{"compound": "cubic SrTiO3", "space_group": "Pm-3m", "system": "Sn substituting for Ti, 1 in 8", "method": "DFT-LDA", "a-axis length [Å]": 3.876, "doped-site bond distance d_avg, averaged over the 6 nearest neighbours [Å]": 1.994, "change in average atomic volume [%]": 1.672}
{"compound": "In2AlAsSb2", "space_group": "No. 156", "system": "substitutional tin impurity at the indium site (next to 1 As and 3 Sb), 1 in every 8 substituted", "method": "DFT (PBE)", "a-axis length [Å]": 4.510, "length of lattice vector c [Å]": 11.04, "doped-site bond distance d_avg, averaged over the 4 nearest neighbours [Å]": 2.818, "change in average atomic volume [%]": 1.057}
{"compound": "Mo3CP2", "space_group": "No. 155", "method": "DFT (PBEsol)", "a-axis length [Å]": 5.404, "length of lattice vector c [Å]": 9.136, "D_calc [g/cm^3]": 7.802, "mean nearest-neighbour distance [Å]": 2.333, "shortest nearest-neighbor distance [Å]": 2.312}
{"compound": "SnC", "space_group": "P3m1", "method": "DFT (PBE)", "a-axis length [Å]": 3.585, "length of lattice vector c [Å]": 9.118, "D_calc [g/cm^3]": 6.417, "mean nearest-neighbour distance [Å]": 1.992, "shortest nearest-neighbor distance [Å]": 1.551}
{"compound": "Sn2S2SeTe", "space_group": "P3m1", "system": "As substituting for S (site 1 of 2), 25% As", "method": "PBE+D3(BJ)", "a-axis length [Å]": 3.803, "doped-site bond distance d_avg, averaged over the 3 nearest neighbours [Å]": 2.752, "change in average atomic volume [%]": -0.938}
{"compound": "CuCNSe", "space_group": "No. 160", "system": "substitutional phosphorus impurity at the selenium site, 1 in every 8 substituted", "method": "DFT (PBEsol)", "a-axis length [Å]": 3.953, "length of lattice vector c [Å]": 16.70, "mean shortest interatomic distance from the doping site [Å]": 1.733, "change in average atomic volume [%]": -2.034}
{"compound": "Co", "space_group": "Fm-3m", "system": "Ge substituting for Co, 1 in 27", "method": "DFT (PBE)", "a-axis length [Å]": 3.525, "doped-site bond distance d_avg, averaged over the 12 nearest neighbours [Å]": 2.538, "change in average atomic volume [%]": 0.577}
{"compound": "CdHgS2", "space_group": "No. 156", "system": "substitutional arsenic impurity at the sulfur site (next to 1 Cd and 3 Hg), 1 in every 18 substituted", "method": "DFT (PBEsol)", "a-axis length [Å]": 4.146, "length of lattice vector c [Å]": 6.793, "doped-site bond distance d_avg, averaged over the 4 nearest neighbours [Å]": 2.555, "change in average atomic volume [%]": 0.514}
{"compound": "InAlN2", "space_group": "No. 122", "method": "DFT-LDA", "a-axis length [Å]": 4.654, "length of lattice vector c [Å]": 9.134, "D_calc [g/cm^3]": 5.700, "mean nearest-neighbour distance [Å]": 1.949, "shortest nearest-neighbor distance [Å]": 1.888}
{"compound": "K2NaAlF6", "space_group": "Fm-3m", "method": "r2SCAN meta-GGA", "a-axis length [Å]": 8.070, "experimental value": "a = 8.119 Å (cubic Fm3m elpasolite, X-ray diffraction)"}
{"compound": "MoSeTe", "space_group": "No. 187", "system": "substitutional niobium impurity at the molybdenum site (next to 3 Se and 3 Te), x_Nb = 8.33%", "method": "rev-vdW-DF2", "a-axis length [Å]": 3.433, "length of lattice vector c [Å]": 26.93, "doped-site bond distance d_avg, averaged over the 6 nearest neighbours [Å]": 2.677, "change in average atomic volume [%]": 0.227}
{"compound": "GeCr2SiTe6", "space_group": "No. 146", "method": "PBE+D3(BJ)", "a-axis length [Å]": 6.790, "length of lattice vector c [Å]": 19.88, "D_calc [g/cm^3]": 6.090, "mean nearest-neighbour distance [Å]": 2.553, "average interlayer distance d [Å]": 6.626}
{"compound": "Sb8PTe11", "system": "atomically thin sheet", "method": "DFT (PBE)", "a-axis length [Å]": 8.497, "out-of-plane distance between the outermost atoms [Å]": 7.517}
{"compound": "PtNiAl2", "space_group": "No. 139", "method": "r2SCAN meta-GGA", "a-axis length [Å]": 4.142, "length of lattice vector c [Å]": 12.33}
{"compound": "Tc", "space_group": "Fm-3m", "system": "Ru substituting for Tc, 1 in 27", "method": "DFT (PBE)", "a-axis length [Å]": 3.866, "doped-site bond distance d_avg, averaged over the 12 nearest neighbours [Å]": 2.725, "change in average atomic volume [%]": -0.164}
{"compound": "Pt2Ga3", "space_group": "P-3m1", "system": "Au substituting for Pt, 1 in 12", "method": "DFT (PBEsol)", "a-axis length [Å]": 4.250, "length of lattice vector c [Å]": 5.244, "doped-site bond distance d_avg, averaged over the 11 nearest neighbours [Å]": 2.780, "change in average atomic volume [%]": 0.860}
{"compound": "C", "space_group": "Fd-3m", "system": "Si substituting for C, 1 in 32", "method": "r2SCAN meta-GGA", "a-axis length [Å]": 3.617, "doped-site bond distance d_avg, averaged over the 4 nearest neighbours [Å]": 1.745, "change in average atomic volume [%]": 5.167}
{"compound": "TiVO4", "space_group": "No. 7", "method": "DFT (PBEsol)", "a-axis length [Å]": 5.413, "b-axis lattice constant [Å]": 4.557, "length of lattice vector c [Å]": 5.395, "D_calc [g/cm^3]": 4.488, "mean nearest-neighbour distance [Å]": 1.847, "β (conventional cell) [degrees]": 115.1}
{"compound": "Hf3ZrS4Se4", "space_group": "No. 6", "method": "PBE+D3(BJ)", "a-axis length [Å]": 5.949, "b-axis lattice constant [Å]": 3.670, "length of lattice vector c [Å]": 12.69, "D_calc [g/cm^3]": 6.419, "mean nearest-neighbour distance [Å]": 2.583, "β (conventional cell) [degrees]": 90.20}
{"compound": "GeO2", "space_group": "No. 96", "method": "DFT (PBE)", "a-axis length [Å]": 5.078, "length of lattice vector c [Å]": 7.313, "experimental value": "a = 4.99, c = 7.06 Å (α-cristobalite type)"}
{"compound": "HfZrS3Te", "space_group": "No. 156", "system": "substitutional arsenic impurity at the sulfur site (site 3 of 3), x_As = 8.33%", "method": "PBE+D3(BJ)", "a-axis length [Å]": 3.668, "length of lattice vector c [Å]": 11.85, "doped-site bond distance d_avg, averaged over the 3 nearest neighbours [Å]": 2.676, "change in average atomic volume [%]": -1.170}
{"compound": "MgLiP", "space_group": "No. 189", "system": "substitutional tellurium impurity at the phosphorus site (next to 3 Li and 6 Mg), x_Te = 11.1%", "method": "DFT (PBE)", "a-axis length [Å]": 6.651, "length of lattice vector c [Å]": 3.911, "doped-site bond distance d_avg, averaged over the 9 nearest neighbours [Å]": 2.888, "change in average atomic volume [%]": 4.667}
{"compound": "Ca4P2O", "space_group": "Fmmm", "system": "N substituting for O, under +1.5% of biaxial strain in the (110) plane (on the ordered crystal's own axes), 1 in 5", "method": "DFT-LDA", "a-axis length [Å]": 6.194, "b-axis lattice constant [Å]": 6.330, "length of lattice vector c [Å]": 14.95, "doped-site bond distance d_avg, averaged over the 4 nearest neighbours [Å]": 2.221, "change in average atomic volume [%]": 0.543}
{"compound": "ScGa2AlO6", "space_group": "No. 146", "method": "DFT (PBE)", "a-axis length [Å]": 5.093, "length of lattice vector c [Å]": 13.59}